DFT results

formula & symmetry & system & functional & result \\
\hline
Zn2TiMoN4 & #194 & - & r²SCAN & cell volume per atom 10.5 Å3/atom \\
MnSnS2 & #31 & - & r2SCAN+rVV10 & formation energy from the elements -0.79 eV/atom \\
LiIr2B & P4/mmm & - & r²SCAN & cell volume per atom 12.1 Å3/atom \\
Zr6Pb3C2O(11-22) & #193 & - & r²SCAN & γ_surf 1.35 J/m^2 \\
ZnGe2(NH3)2(CH3)2SeS3 & P1 & - & HSE & cell volume per atom 19.7 Å3/atom \\
YBi2SbTe6 & P21/m & - & r2SCAN+rVV10 & cell volume per atom 32.6 Å3/atom \\
CdBeO2 & #113 & - & r²SCAN & magnetization M 0.00 μB/atom \\
Mn5GeB2 & I4/mcm & (001) surface & r²SCAN & γ_surf 1.59 J/m^2 \\
ordered Rb0.5KNa0.5RuO4 & #14 & - & r²SCAN & magnetization M 0.00 μB/atom \\
FeCo4SiB2(110) & #140 & - & r²SCAN & γ_surf 2.25 J/m^2 \\
YMo3O6 & #12 & - & r²SCAN & shear modulus 68 GPa; elastic modulus (E) 179 GPa \\
Ni16OS15 & #187 & - & r²SCAN & cell volume per atom 13.7 Å3/atom \\
CaAl5P3 & P21/m & - & r²SCAN & cell volume per atom 20.8 Å3/atom \\
Y4MgIrSi2(211) & #140 & - & r²SCAN & electron work function 2.96 eV \\
MnCr2VTe6(001) & #141 & - & r²SCAN & electron work function 5.35 eV \\
iron monosilicide(010) & #12 & - & r²SCAN & γ_surf 1.96 J/m^2 \\
CuCo3O4 & C2/m & - & r2SCAN+U & crystallographic density D_x 6.49 g cm⁻³; formation energy with respect to competing phases 35 meV atom⁻¹ \\
MgAuBi & #216 & - & r2SCAN+rVV10 & compression modulus 73 GPa \\
LaV3O6 & P63 & - & r2SCAN+U & cell volume per atom 11.7 Å3/atom \\
CsAlSn4S10 & P-1 & - & r2SCAN+rVV10 & magnetization M 0.00 μB/atom \\
Ni2PtO4 & #55 & - & r2SCAN+U & cell volume per atom 10.6 Å3/atom \\
vanadium monoselenide & #166 & - & r2SCAN+rVV10 & site magnetic moment (max.) 2.53 μ_B; magnetic polarization J 0.00 T; ferromagnetic stabilization energy relative to the lowest competing magnetic order -138 meV per magnetic atom \\
CoFeIn2AlO7 & P63mc & - & r2SCAN+U & E(lowest collinear) − E(spin spiral) 7.6 meV per magnetic atom; spin rotation per unit length along the spiral propagation direction 726 ° per nm; spin-spiral wavelength λ 5 Å; angular deviation δθ from collinearity for the nearest twisted spin pair in the magnetic spiral 60 degrees \\
CoRhGe & Pnma & no spin & r²SCAN & crystallographic density D_x 10.31 g cm⁻³; cohesive energy 4.83 eV/atom; DOS at E_F 1.01 per eV per atom \\